First-principles data

* tetradymite-type Bi2Te2Se (space group R-3m), pair: Se Te: PET-MAD, in a cluster expansion on structures that the potential relaxed and DFT didn't order–disorder Tc (MLIP cluster expansion) 792 K, anti-site defect concentration at T = 1000 K (MLIP-trained CE) 34.6 %, ordering energy from an MLIP-based cluster expansion 27 meV atom⁻¹
* BaMg₂Au₂ (space group I4/mmm), pair: Au Mg: PET-MAD, in a cluster expansion on structures that the potential relaxed and DFT didn't (remark: or higher) order–disorder Tc (MLIP cluster expansion) 4000 K, temperature for complete loss of chemical long-range order from an MLIP cluster expansion (CE) 4000 K
* Nb₂W₂Al₁₁ (space group C2/m), pair: Nb W: PET-MAD, in a cluster expansion on structures that the potential relaxed and DFT didn't order–disorder Tc (MLIP cluster expansion) 805 K, anti-site defect concentration at T = 1000 K (MLIP-trained CE) 23.4 %, ordering energy from an MLIP-based cluster expansion 15 meV atom⁻¹
* Ni₂AlSi (space group P6₃/mmc), pair: Al Si: PET-OMATPES, in a cluster expansion on structures that the potential relaxed and DFT didn't order–disorder Tc (MLIP cluster expansion) 3023 K, anti-site defect concentration at T = 1000 K (MLIP-trained CE) 0.6 %, ordering energy from an MLIP-based cluster expansion 86 meV atom⁻¹